Simulation summary

Within DFT (r2SCAN), a Ga atom (bonded to 5 O; 2.32 Å from the defect) at an O vacancy (charge +2; the missing O was bonded to 4 Ga; nearest metals Ga at 2.2 Å, Ga at 2.3 Å, Ga at 3.1 Å, Ga at 3.1 Å and Ga at 3.1 Å) in amorphous In-Ga oxide (In:Ga = 1:5) (remark: such values missed their lab check; a learned potential made the glass; includes a lasting rearrangement of the glass) is found to have a ⁷¹Ga QCC (C_Q) of -20.2 MHz and an asymmetry parameter η of the electric field gradient tensor of 0.31.